Computed values

Q: What does r2SCAN+rVV10 give for HoGeTe₃ (0001) (R3̄) (against: TiO2) (remark: 4f levels left out)?
A: The ionization potential (semilocal DFT) is 5.80 eV and the semi-local DFT electron affinity (EA) is 4.84 eV.

Task: estimate the PBEsol result for IrNiCa (211) (Imma) (non-spin-polarized).
Answer: vacuum work function 3.6 eV

Q: What does DD-r2SCANH with spin-orbit coupling give for Pb₂RaTeSe₂ (P3̄m1)?
A: The computed band gap is 1.2 eV.

Task: estimate the r2SCAN+rVV10 result for BiCsO₂ (101̄1) (R3̄) (remark: perhaps lowered by a distortion).
Answer: surface energy per unit area 0.3 J m-2

Task: estimate the r2SCAN+U result for β-magnesium molybdate.
Answer: compression modulus 94 GPa

Task: estimate the r2SCAN result for LaCaSb₂ (R3̄m).
Answer: density ρ 5.15 g/cm^3, decomposition energy (negative if stable) 140 meV/atom, crystal binding energy relative to isolated atoms 3.95 eV atom⁻¹ and total DOS at the Fermi energy 0.86 per eV per atom

Task: estimate the r2SCAN result for Ag₃Pd (Cmmm).
Answer: density ρ 10.76 g/cm^3, decomposition energy (negative if stable) 14 meV/atom, crystal binding energy relative to isolated atoms 3.24 eV atom⁻¹ and total DOS at the Fermi energy 0.28 per eV per atom

Q: What does r2SCAN give for Ru2MnSn (I4/mmm)?
A: The net magnetic moment μ is 0.0 Bohr magnetons per atom.

Q: What does HSE06 give for Sr3TiGe2O9 (P-3m1)?
A: The computed band gap is 4.3 eV.

Task: estimate the PBEsol result for rutile CrO2 (P42/mnm) (face: (0 0 1)) (remark: with most of the surface rearranged).
Answer: Wulff-averaged surface energy 1.04 J m-2, percentage of total facet area from the dominant form in the equilibrium morphology 38 %, flatness of the Wulff polyhedron 1, equilibrium crystal shape (ECS) elongation 1.35, particle sphericity from the Wulff construction 0.92 and 5 nm particle formation energy -1.892 eV atom⁻¹

Q: What does r2SCAN give for GaRuThH₂ (P6₃/mmc)?
A: The density ρ is 9.90 g/cm^3, the decomposition energy (negative if stable) is -19 meV/atom, the crystal binding energy relative to isolated atoms is 4.53 eV atom⁻¹ and the total DOS at the Fermi energy is 0.43 per eV per atom.

Task: estimate the r2SCAN+rVV10 result for KSc3O5 (C2/m).
Answer: net magnetic moment μ 0.0 Bohr magnetons per atom